rhombohedral Zr$_{2}$MoAl$_{3}$ (space group R$\bar{3}$m) | r²SCAN | saturation magnetization: 0.037 T | electron spin polarisation at ε$_{F}$: -9 %
monoclinic BaRhNbO$_{6}$ (space group C2) | r²SCAN (remark: Some of its fitted couplings may be false, so none of these values can be relied on) | average spin moment per Rh atom including induced moments: 2 Bohr magnetons
triclinic K$_{2}$MgCr$_{2}$O$_{8}$·2H$_{2}$O (space group P$\bar{1}$) | r²SCAN | elastic shear modulus: 20.4 GPa | elastic modulus (E): 52.7 GPa | Poisson's ratio σ: 0.29 | crystallographic density D$_{x}$: 2.65 g/cc | hydrostatic bulk modulus: 39.8 GPa | A^U: 1.4 [experiment: density = 2.59 g/cm³ (triclinic)]
orthorhombic Rh$_{5}$PdAl$_{6}$ (space group Immm) | r²SCAN | imaginary part of the dielectric constant due to interband transitions at 3 eV: 8.9 | imaginary part of the dielectric constant due to interband transitions at 5 eV: 5.1
tetragonal Rb$_{3}$Mn$_{2}$Br$_{5}$Cl$_{2}$ (space group I4/mmm) | r2SCAN+U+rVV10 | shortest Mn–Cl distance: 2.46 Å | shortest Mn–Br distance: 2.67 Å | shortest Rb–Cl distance: 3.20 Å | shortest Rb–Br distance: 3.51 Å
rhombohedral K$_{4}$Er$_{3}$ScO$_{8}$ (space group R$\bar{3}$m) | r2SCAN shifted to the HSE06 gap (remark: 4f levels left out) | direct absorption onset at α = 1 μm⁻¹: 5.76 eV | calculated offset of the absorption onset above the band gap: 0.26 eV | direct absorption onset at α = 10 μm⁻¹: 5.99 eV | α at 589 nm (direct transitions only): 0.00 per μm | ideal solar cell efficiency for a 0.5 μm thick absorber with direct absorption only: 0.0 %
C16H13F6N5O (space group P1) | r2SCAN+rVV10 | electron occupation of the 2p subshell per carbon atom: 2.5 | mean energy of the filled carbon 2p states measured from the valence band edge: -5.61 eV | electron occupation of the 1s subshell per hydrogen atom: 0.7 | mean energy of the filled hydrogen 1s states measured from the valence band edge: -5.61 eV | electron occupation of the 2p subshell per oxygen atom: 4.7 | mean energy of the filled oxygen 2p states measured from the valence band edge: -3.06 eV
orthorhombic Ca$_{3}$Zn$_{3}$Ga$_{8}$ (space group Immm) | r²SCAN | mean Bader basin volume V$_{Bader}$ of Ca: 13.8 Å³ | mean Bader basin volume V$_{Bader}$ of Zn: 17.6 Å³ | mean Bader basin volume V$_{Bader}$ of Ga: 21.1 Å³
V3MoRu2 (space group Cmmm) | r²SCAN | reflectance (λ = 450 nm): 63 % | reflectance (λ = 550 nm): 62 % | reflectance (λ = 633 nm): 61 % | reflectance (λ = 650 nm): 61 %
InGa2Sn2 (space group P4/mbm) | r²SCAN | DOS at E$_{F}$ with SOC: 0.49 per eV per atom
monoclinic Nb$_{3}$S$_{4}$ (space group C2/m) | r²SCAN | partial DOS of Nb 4d states at E$_{F}$ per eV and Nb atom: 0.30 | partial DOS of S 3p states at E$_{F}$ per eV and S atom: 0.047
hexagonal Zr$_{2}$MnFe$_{3}$ (space group P6$_{3}$/mmc) | r²SCAN | saturation magnetization: 0.93 T | electron spin polarisation at ε$_{F}$: 3 %
huntite-type YSc$_{3}$(BO$_{3}$)$_{4}$ | r²SCAN | VB1–VB2 splitting: 0.14 eV
orthorhombic TaWMo$_{2}$ (space group Imm2) | r²SCAN | mean atomic volume: 16 Å^3/atom
hexagonal CaFe$_{6}$Ge$_{6}$ (space group P6/mmm) | r²SCAN | electronic DOS at the Fermi energy: 0.26 per eV per atom
MnAl (space group Pnma) | r²SCAN (remark: metallic, and in good metals electrons carry most of the heat) | bulk-to-shear modulus ratio: 1.36 | longitudinal wave speed c$_{L}$: 6.42 km s⁻¹ | S-wave velocity V$_{S}$: 3.91 km s⁻¹ | average speed of sound: 4.32 km s⁻¹ | Debye temperature: 534 K | minimum lattice thermal conductivity: 1.4 W/(m K)
monoclinic Cs$_{3}$LiPu$_{2}$S$_{6}$ (space group C2/m) | r2SCAN+rVV10 | calculated minimum direct band gap: 0.64 eV | calculated band gap in the presence of spin-orbit coupling: 0.51 eV
orthorhombic K$_{2}$PdP$_{2}$ (space group Cmcm) | r2SCAN+rVV10 | bulk modulus K: 28 GPa
rhombohedral K$_{4}$VBr$_{6}$ (space group R$\bar{3}$c) | r2SCAN+U+rVV10 | formation energy: -1.8 eV/atom
triclinic Cs$_{3}$Am$_{2}$Cl$_{8}$ (space group P$\bar{1}$) | r2SCAN+rVV10 | mean Bader basin volume V$_{Bader}$ of Cs: 39.3 Å³ | mean Bader basin volume V$_{Bader}$ of Am: 22.2 Å³ | mean Bader basin volume V$_{Bader}$ of Cl: 35.7 Å³
monoclinic LiUI$_{4}$Br$_{2}$ (space group C2/m) | r2SCAN+rVV10 | mean Bader basin volume V$_{Bader}$ of Li: 3.9 Å³ | mean Bader basin volume V$_{Bader}$ of U: 19.7 Å³ | mean Bader basin volume V$_{Bader}$ of I: 49.2 Å³ | mean Bader basin volume V$_{Bader}$ of Br: 39.5 Å³
RbKAgBi (space group Amm2) | r2SCAN+rVV10 shifted to the HSE06 gap | calculated offset of the absorption onset above the band gap: 0.49 eV | direct absorption onset at α = 10 μm⁻¹: 2.12 eV | α at 589 nm (direct transitions only): 9.1 per μm | ideal solar cell efficiency for a 0.5 μm thick absorber with direct absorption only: 18.3 %
Nb5Mo4Ru (space group P4/mmm) | r²SCAN | ρλ product along the least favorable axis: 15.1 ×10⁻¹⁶ Ω m²
YSc2Cu9 (space group R-3m) | r²SCAN | mean Bader basin volume V$_{Bader}$ of Y: 15.1 Å³ | mean Bader basin volume V$_{Bader}$ of Sc: 11.6 Å³ | mean Bader basin volume V$_{Bader}$ of Cu: 15.2 Å³
tetragonal CaPd$_{2}$Si$_{2}$ (space group P4/nmm) | r²SCAN | ε$_{1}$ at 633 nm: -13 | Im(ε) at 633 nm: 12
triclinic C$_{4}$H$_{6}$N$_{4}$O$_{4}$ (space group P$\bar{1}$) | r2SCAN+rVV10 | electron effective mass: 5.60 m_0
MnSiF6 (space group R-3) | r2SCAN+U | ∂E$_{g}$/∂p: 28.6 meV/GPa | calculated volume deformation potential of the band gap a$_{V}$: -0.67 eV | calculated hydrostatic deformation potential of the lowest direct gap (dE/d ln V): -0.71 eV | logarithmic volume derivative of the magnetic moment: 0.00 | hydrostatic bulk modulus: 23.3 GPa
cubic Ti$_{2}$Ni$_{21}$B$_{6}$ (space group Fm$\bar{3}$m) | r²SCAN | partial DOS of Ti 3d states at E$_{F}$ per eV and Ti atom: 0.67 | partial DOS of Ni 3d states at E$_{F}$ per eV and Ni atom: 0.71 | partial DOS of B 2p states at E$_{F}$ per eV and B atom: 0.25
Sr2OI2 (space group Ibam) | r2SCAN+rVV10 | bulk-to-shear modulus ratio: 2.62 | longitudinal wave speed c$_{L}$: 3.11 km s⁻¹ | S-wave velocity V$_{S}$: 1.57 km s⁻¹ | average speed of sound: 1.76 km s⁻¹ | Debye temperature: 166 K | minimum lattice thermal conductivity: 0.35 W/(m K)
monoclinic Sr$_{5}$Ca$_{3}$Mn$_{7}$TiO$_{24}$ (space group Cm) | r2SCAN+U | electron effective mass: 0.48 m_0
tetragonal Ba$_{4}$Ca$_{3}$ (space group I4/mmm) | r²SCAN | formation energy: 0.0 eV/atom
monoclinic Ag$_{2}$NiRhO$_{4}$ (space group P2/m) | r2SCAN+U | mean Bader basin volume V$_{Bader}$ of Ag: 18.2 Å³ | mean Bader basin volume V$_{Bader}$ of Ni: 8.4 Å³ | mean Bader basin volume V$_{Bader}$ of Rh: 11.0 Å³ | mean Bader basin volume V$_{Bader}$ of O: 10.6 Å³